Within PET-OMat-S (machine-learned potential), a neutral missing Cd atom (v_Cd) in Zn4CdMgTe6 [P3m1] (48-atom cell, from the pure elements) is found to have a formation energy of 1.78 eV. A neutral missing S atom (v_S) in UAsS [P4/nmm] (24-atom cell, from the pure elements) was studied in LDA, where its formation energy equals 5.08 eV. A neutral missing Pd atom (v_Pd) in CuPdMgO4 [Imma] (28-atom cell, from the pure elements) was studied in vdW-DF (remark: doubtful: it includes the strain energy of another functional's geometry), where its formation energy equals 3.26 eV. A neutral missing Co atom (v_Co) (site 1 of 2) in Co3RuSi8 [Fmmm] (24-atom cell, from the pure elements) was studied in BEEF-vdW (remark: doubtful: it includes the strain energy of another functional's geometry), where its formation energy equals 1.83 eV. Within r2SCAN+rVV10, a neutral missing Ir atom (v_Ir) (site 1 of 4) in Ir9Ti2Sc [P4/mmm] (48-atom cell, from the pure elements) is found to have a formation energy of 2.60 eV. A neutral missing Y atom (v_Y) in AuYSi [P31m] (27-atom cell, from the pure elements) was studied in r2SCAN+D3(BJ)+SOC (remark: doubtful: it includes the strain energy of another functional's geometry), where its formation energy equals 4.28 eV. A neutral missing Se atom (v_Se) (site 2 of 2) in Pt2TiS2Se4 [P-3m1] (36-atom cell, from the pure elements) was studied in rVV10, where its formation energy equals 1.64 eV. A neutral Ni vacancy in Mo3Ni [Pm-3n] (32-atom cell, Mo-rich) was studied in HSE06 (remark: doubtful: it includes the strain energy of another functional's geometry), where its formation energy equals 3.50 eV.